When Fe2P2O7 (iron(II) pyrophosphate) [No. 2] is calculated with r2SCAN+U, the density is 3.85 g/cm³ and the energy above competing phases is -16 meV/atom. When a (0001)-oriented surface of KZr3O2N2 [No. 186] is calculated with DFT-r2SCAN, the surface energy is 0.45 J/m². We ran r2SCAN+rVV10 on ordered CsTe0.75Se0.25 [No. 55] and found that its bulk modulus is 16 GPa. When Ba9Nb10O30 [No. 2] is calculated with DFT-r2SCAN, the density is 6.46 g/cm³, the energy above competing phases is -2 meV/atom, the cohesive energy is 6.55 eV/atom and the states at Fermi level is 0.24 per eV per atom. When Nd3Si6N11 [No. 100] (ion: Cu, by: interstitial, directions: 1) is calculated with a search for hops corrected in HSE06 (with a learned potential, which alone relaxed some or all structures), the migration barrier for interstitial Cu along the easiest path, by HSE06 is 3.55 eV. We ran PBE0 on Al24Ge5TcO48 [No. 10] and found that its theoretical band gap is 3.82 eV. When LuMn26Co27 [No. 160] is calculated with DFT-r2SCAN, the shear modulus is 98 GPa and the Young's modulus is 249 GPa. We ran RPBE on a (111)-oriented surface of MoNi20Zn2B6 [No. 225] and found that its adsorption energy of whole H2 in RPBE is -0.37 eV. We ran the study of adsorption in HSE06+D4 (starting from r2SCAN's structures) on the (111) surface of Cu7Ge [Fm-3m] and found that its adsorption energy of H by HSE06+D4 is -0.66 eV, its adsorption energy of S by HSE06+D4 is -1.52 eV and its adsorption energy of H less that of S by HSE06+D4 is 0.86 eV. When Ge-site P (PGe) in Ba4Ga8Ge15 [No. 121] is calculated with a hydrogen-like model (on r2SCAN's band mass) (remark: a hydrogen-like estimate), the P's donor level below the conduction-band bottom is 0.01 eV and the defect's deepest level, from the nearer band edge is 0.01 eV. When YAsTe [Pnma] is calculated with DFT-HSE06, the theoretical band gap is 0.58 eV. When KTlLa4O4Te3 [No. 107] is calculated with DFT-r2SCAN, the volume is 25.3 Å³ per atom. When a neutral O-site vacancy (VO) in AgScSi2O6 [No. 15] is calculated with DFT-HSE06, the change of the net moment by a vacancy is 0.00 μB. We ran DFT-r2SCAN on TaO(AsO4) [Pnma] and found that its shear modulus is 44 GPa and its Young's modulus is 119 GPa. When Cu2ZrI6 [Pc] is calculated with r2SCAN+D4, the magnetic moment is 0.00 μB per atom. We ran DFT-r2SCAN on MoRu7 [No. 187] and found that its formation energy is -0.04 eV per atom. When CuSbTe [No. 164] is calculated with DFT-r2SCAN, the magnetic moment is 0.00 μB per atom. We ran an optimally tuned hybrid (PBE-based, with a spin-orbit correction) on Ta2O5 (tantala) [No. 141] and found that its theoretical excess of the least direct gap over the band gap, by the optimally tuned hybrid is 0.44 eV. We ran DFT-r2SCAN on MgRuP [No. 62] and found that its magnetic moment is 0.00 μB per atom. When Sc5GaS4 [No. 87] is calculated with DFT-r2SCAN, the volume is 18.4 Å³ per atom. We ran DFT-r2SCAN on RbHf3TiN5 [No. 160] and found that its volume is 12.8 Å³ per atom. When ordered In0.5Ga0.5Sn [No. 122] is calculated with r2SCAN+rVV10, the density is 6.94 g/cm³, the energy above competing phases is 124 meV/atom, the cohesive energy is 3.03 eV/atom and the states at Fermi level is 0.45 per eV per atom. We ran DFT-r2SCAN on Pd3Sn2Ge [P21/c] and found that its magnetic moment is 0.00 μB per atom. When Cd2In2Te5 [No. 5] is calculated with r2SCAN+rVV10, the formation energy is -0.48 eV per atom.